Compound; Case; Theory; Remark; Ionisation energy [eV]
BiSb3Se4Te2; nanosheet; HSE06@PBE; -; 5.9
Ge4SSeTe2; sheet, +2% biaxial strain in its plane; HSE06@PBE; -; 4.6
CaH2O2; nanosheet; DFT-r2SCAN; -; 5.2
GeS; sheet; DFT-HSE06; -; 5.5
GeCrTe3; nanosheet; MS2; -; 5.0
BiSbS3; nanosheet, uniaxially strained in-plane by +0.75%, normal to a shortest lattice vector; DFT-PBE; doubtful; 6.1
P2SeS2; sheet; DFT-PBE; -; 5.9
NbReS4; nanosheet; DFT-PBEsol; -; 5.8
SnPtSe4; nanosheet; DFT (LDA); -; 5.6
As2Te3; nanosheet, biaxial strain ε_∥ = +1.6%; PBE+D3; -; 4.9
SnSSe; nanosheet; HSE06@PBE; -; 6.6
Sn2SSe; nanosheet; revTPSS; doubtful: the k-points may have missed a band edge, or a crossing of bands; 4.5